We ran CCSD(T)//ωB97X-D3(BJ) on the gas-phase reaction e + CBr$_3$ → CBr$_2$ + Br⁺ + 2e (remark: not checked against measurements) and found that its reaction threshold energy from thermochemistry at 0 K is 13.89 eV.
When the dissociation of an isolated GeH$_2$F$_2$ molecule into GeH$_2$F and F⁻ upon capture of a free electron is calculated with ωB97M-V//ωB97X-D3(BJ) (remark: not checked against measurements), the reaction threshold energy from thermochemistry at 0 K is 2.15 eV.
When the gas-phase ion-pair formation e⁻ + SbEt2 → SbEt⁻ + C2H5⁺ + e⁻ is calculated with CCSD(T)//ωB97X-D3(BJ) (remark: not checked against measurements), the reaction threshold energy from thermochemistry at 0 K is 9.12 eV.
When the gas-phase dissociative ionization e⁻ + Mn(CO) → Mn + CO⁺ + 2 e⁻ is calculated with PBE0-D3(BJ)//ωB97X-D3(BJ) (remark: not checked against measurements), the reaction threshold energy from thermochemistry at 0 K is 13.99 eV.
We ran PBE0-D3(BJ)//ωB97X-D3(BJ) on the gas-phase dissociative electron attachment e⁻ + ZnMe(OEt) → Zn(OEt) + CH3⁻ (remark: not checked against measurements) and found that its reaction threshold energy from thermochemistry at 0 K is 3.19 eV.
We ran B2GP-PLYP-D3(BJ)//ωB97X-D3(BJ) on the gas-phase dissociative ionization e⁻ + nBuSH → nPr + CH2SH⁺ + 2 e⁻ (parent molecule: 1-butanethiol) (remark: not checked against measurements) and found that its reaction threshold energy from thermochemistry at 0 K is 10.93 eV.
We ran ωB97M-V//ωB97X-D3(BJ) on the gas-phase reaction e + RuO$_2$Br → RuO$_2$ + Br⁺ + 2e (remark: not checked against measurements) and found that its reaction threshold energy from thermochemistry at 0 K is 14.16 eV.
We ran PBE0-D3(BJ)//ωB97X-D3(BJ) on ion-pair production in the gas phase (e + ZnH(CF$_3$) → ZnH⁺ + CF$_3$⁻ + e) (remark: not checked against measurements) and found that its reaction threshold energy from thermochemistry at 0 K is 9.39 eV.
We ran CCSD(T)//ωB97X-D3(BJ) on the gas-phase ion-pair formation e⁻ + MoO2MeCl → Mo(O)MeCl⁺ + O⁻ + e⁻ (remark: not checked against measurements; some of this molecule's thresholds have a large triples correction) and found that its reaction threshold energy from thermochemistry at 0 K is 13.53 eV.
We ran PBE0-D3(BJ)//ωB97X-D3(BJ) on the gas-phase dissociative electron attachment e⁻ + AlCl(NMe3) → AlCl⁻ + NMe3 (remark: not checked against measurements) and found that its reaction threshold energy from thermochemistry at 0 K is 0.39 eV.
When the gas-phase dissociative electron attachment e⁻ + nPrNH2 → NH2CH2CH2⁻ + CH3 (parent molecule: propylamine) is calculated with B2GP-PLYP-D3(BJ)//ωB97X-D3(BJ) (remark: not checked against measurements), the reaction threshold energy from thermochemistry at 0 K is 3.49 eV.
We ran PBE0-D3(BJ)//ωB97X-D3(BJ) on the gas-phase reaction e + MoCl$_5$(SH) → MoCl$_4$(SH) + Cl⁺ + 2e (remark: not checked against measurements) and found that its reaction threshold energy from thermochemistry at 0 K is 14.04 eV.
We ran ωB97M-V//ωB97X-D3(BJ) on the gas-phase dissociative electron attachment e⁻ + Ni(EtCp)(OH) → Ni(EtCp)⁻ + OH (remark: not checked against measurements; a ground state's spin is unsure) and found that its reaction threshold energy from thermochemistry at 0 K is 3.45 eV.
We ran CCSD(T)//ωB97X-D3(BJ) on the gas-phase ion-pair formation e⁻ + RhClBr → RhBr⁺ + Cl⁻ + e⁻ (remark: not checked against measurements) and found that its reaction threshold energy from thermochemistry at 0 K is 8.28 eV.
When the gas-phase dissociative electron attachment e⁻ + TiCp(NMe2) → TiCp⁻ + NMe2 is calculated with PBE0-D3(BJ)//ωB97X-D3(BJ) (remark: not checked against measurements; a ground state's spin is unsure), the reaction threshold energy from thermochemistry at 0 K is 3.24 eV.
We ran ωB97M-V//ωB97X-D3(BJ) on the gas-phase ion-pair formation e⁻ + Si(OMe)3(OiPr) → Si(OMe)3⁻ + OiPr⁺ (rearranged) + e⁻ (remark: not checked against measurements) and found that its reaction threshold energy from thermochemistry at 0 K is 9.49 eV.